Computed values

r2SCAN run on monoclinic Zr2PtSi2 (C2/m), titanium substituting for zirconium, site fraction 1/14 finished: density of states within about 0.4 eV of the Fermi level = 0.519 states/eV per atom
PBEsol run on rhombohedral BaSrPtZn (R3m), neutral barium on the strontium site, 28-site supercell finished: density of states within about 0.4 eV of the Fermi level = 0.732 states/eV per atom
optB88-vdW run on orthorhombic TiNb2WAl12 (Cmm2), neutral titanium on the aluminum site (next to 8 Al, 2 Ti and 2 W), 48-site supercell finished: density of states within about 0.4 eV of the Fermi level = 0.273 states/eV per atom
r2SCAN run on tetragonal Ca2Zn2In (P4/mbm), silver substituting for indium, site fraction 1/6 finished: density of states within about 0.4 eV of the Fermi level = 0.555 states/eV per atom
PBEsol run on cubic CaAu7 (Fm-3m), neutral calcium on the gold site (next to 10 Au and 2 Ca), 32-site supercell finished: density of states within about 0.4 eV of the Fermi level = 0.319 states/eV per atom
TM run on rock-salt HfC (Fm-3m), Pd substituting for Hf, 6.25% Pd finished: density of states within about 0.4 eV of the Fermi level = 0.154 states/eV per atom
r2SCAN+rVV10+SOC run on tetragonal Ti5MoZn4 (P4/mmm) finished: density of states within about 0.4 eV of the Fermi level = 0.768 states/eV per atom
r2SCAN+rVV10 run on monoclinic TiMoS2Se2 (Pm), neutral titanium on the molybdenum site (next to 5 S and 1 Se), 24-site supercell (remark: doubtful: the average over energy may be far from the value at the Fermi level itself, and can even change the other way) finished: density of states within about 0.4 eV of the Fermi level = 0.348 states/eV per atom
SG4 run on trigonal PdZn2F6 (P-31m), neutral interstitial xenon atom, 27-site supercell (remark: doubtful: a missing or small moment may come from starting with too little spin, or none) finished: density of states within about 0.4 eV of the Fermi level = 0.242 states/eV per atom
v2-sregTM run on tetragonal Mg2In9Ga (P4/mmm) finished: density of states within about 0.4 eV of the Fermi level = 0.420 states/eV per atom
r2SCAN+SOC run on tetragonal WMo2Cr (P4mm), rhenium substituting for tungsten, site fraction 1/8 finished: density of states within about 0.4 eV of the Fermi level = 0.615 states/eV per atom
r2SCAN+D4 run on orthorhombic BaZn5 (Cmcm), cadmium substituting for zinc (site 2 of 3), site fraction 1/20 finished: density of states within about 0.4 eV of the Fermi level = 0.378 states/eV per atom
PBEsol run on Hf2Nb2Ti3C7 (R-3m) finished: density of states within about 0.4 eV of the Fermi level = 0.225 states/eV per atom, shear modulus (Hill average) = 201.9 GPa, Young's modulus (Hill average) = 486.1 GPa, elastic constant C11 = 538.1 GPa, elastic constant C12 = 135.1 GPa, elastic constant C13 = 149.5 GPa
HSE06 run on tetragonal SrLaRh2N2 (P-4m2) finished: density of states within about 0.4 eV of the Fermi level = 0.290 states/eV per atom
r2SCAN run on trigonal NaBa3Ta2O9 (P-3m1), sulfur substituting for oxygen (next to 2 Ta), site fraction 1/18 (remark: doubtful) finished: density of states within about 0.4 eV of the Fermi level = 0.538 states/eV per atom
r2SCAN run on PdNi4Cu3 (P2/c) finished: density of states within about 0.4 eV of the Fermi level = 0.868 states/eV per atom, largest spin moment on one atom = 0.718 μB